Computed values

| formula | case | theory | remark | infrared intensity (per cell, field normal to the surface) [km/mol] |
|---|---|---|---|---|
| amorphous SiO2 slab bearing 4.1 OH per square nanometer of surface | band of the O-H stretch of hydrogen-bonded OH bonded to Si (one mode per cell) at the reacting site after the step O-H* + O-Si(nPr)Cl2* → (O)2Si(nPr)Cl* + HCl (earlier: Si(nPr)Cl3 binds at O-H and loses Cl as HCl), 1.5 nm² cell | r2SCAN+rVV10 | not checked against measurements; one small patch, and a learned potential made the glass; the product may have lower forms | 5.7 |
| β-phase Si3N4 (0001) surface with areal densities of 6.0 NH2/nm² and 6.0 NH/nm² | band of the symmetric N-H stretch of weakly hydrogen-bonded NH2 bonded to Hf and Si (one mode per cell) at the reacting site before the step N-HfCl2(NH2)* + NH3 → N-HfCl(NH2)2* + HCl (earlier: HfCl4 binds at N-H and loses Cl as HCl, then NH3 replaces the grafted group's Cl with NH2, releasing HCl), 1.5 nm² cell | rev-vdW-DF2 | not checked against measurements | 0.7 |
| Si(110) covered with hydrogen except at the reacting site | band of the bend of SiH bonded to three Si (8 modes per cell) at the reacting site after the step SnCl4(g) → SnCl3* + Cl* (at two bonded surface atoms (bare Si and bare Si)), 1.3 nm² cell | r2SCAN+rVV10 | not checked against measurements; the product may have lower forms | 3.3 |